First-principles data

## Ga4Ni8Fe2TiGe (space group P4/mmm)
r²SCAN results
incompressibility: 183 GPa

## Si3O5S (space group C2/m)
r2SCAN+rVV10 results
incompressibility: 36 GPa

## Mn5Si3C (space group P6_3/mcm)
r²SCAN results
incompressibility: 159 GPa

## Pr2Li2Ge3 (space group Cmcm)
r²SCAN results
incompressibility: 65 GPa

## CsAt (space group Pm-3m)
r2SCAN+rVV10 results
incompressibility: 13 GPa

## Mo2Li2O7 (space group P-1)
r2SCAN+U+rVV10 results
incompressibility: 54 GPa

## Fe12GeSi8Te3 (space group P4mm)
r²SCAN results
incompressibility: 50 GPa

## Os5TaTi3Ge (space group P2_1/m)
r²SCAN results
incompressibility: 273 GPa

## Zr3SnC2 (space group P63/mmc)
r²SCAN results
incompressibility: 158 GPa

## Li2YGe2 (space group I4/mmm)
r²SCAN results
incompressibility: 55 GPa

## BiW5Ti2Cs (space group P4/nmm)
r2SCAN+rVV10 results
incompressibility: 46 GPa

## TaCa3NaO6 (space group R-3c)
r²SCAN results
incompressibility: 105 GPa

## ordered Ta2Se0.5S0.5 (space group P4/nmm)
r2SCAN+D4 results
incompressibility: 85 GPa

## Y2Re3Ir (space group R-3m)
r²SCAN results
incompressibility: 210 GPa

## WCd2BaN4 (space group I-42m)
r²SCAN results
incompressibility: 99 GPa

## Cr2Sc2Ba3As2O5 (space group I4/mmm)
r²SCAN results
incompressibility: 85 GPa